Calculated properties

Task: estimate the r2SCAN result for an indium-on-silicon substitution in 4H-silicon carbide (4H polytype, charge -1, on the Si site with 4 C at 1.89 to 1.90 Å) (remark: such values missed their lab check).
Answer: initial-state C 1s binding-energy shift from the perfect crystal (mean over 3 atoms 2.1 Å from the defect's centre, the lower in value of 2 sorts there) -0.97 eV and initial-state C 1s binding-energy shift from the perfect crystal (one atom 2.1 Å from the defect's centre, the higher in value of 2 sorts there) -0.91 eV

Task: estimate the r2SCAN result for the oxygen-oxygen pair (O_C–O_C) in C (carbon) (#227) (charge -2) (remark: such values missed their lab check).
Answer: initial-state C 1s binding-energy shift from the perfect crystal (mean over 4 atoms 2.0 Å from the defect's centre) -0.28 eV, initial-state C 1s binding-energy shift from the perfect crystal (mean over 2 atoms 2.2 Å from the defect's centre) -5.15 eV, initial-state C 1s binding-energy shift from the perfect crystal (mean over 4 atoms 2.7 Å from the defect's centre, the lower in value of 2 sorts there) -1.98 eV, initial-state C 1s binding-energy shift from the perfect crystal (mean over 4 atoms 2.7 Å from the defect's centre, the higher in value of 2 sorts there) -1.65 eV, initial-state C 1s binding-energy shift from the perfect crystal (mean over 2 atoms 3.2 Å from the defect's centre, the lower in value of 2 sorts there) -1.88 eV and initial-state C 1s binding-energy shift from the perfect crystal (mean over 4 atoms 3.2 Å from the defect's centre, the higher in value of 2 sorts there) -1.33 eV